DFT results

Compound, Case, Functional, Remark, Isotropic ⁷³Ge hyperfine coupling a [MHz], Axial ⁷³Ge hyperfine coupling b (A∥ = a + 2b) [MHz]
diamond-cubic Ge, "point defect Znᵢ, at the measured lattice, charge +1, spin 1/2, about Td symmetry, nucleus: Ge with 4 Ge at 2.44 to 2.45 Å, 4.71 Å from the atom with the most spin, mean of 12 alike", DD-PBE0 on HSE06 geometries, probably depends on the cell's size; the isotropic part lacks core polarization, -3.18, -0.36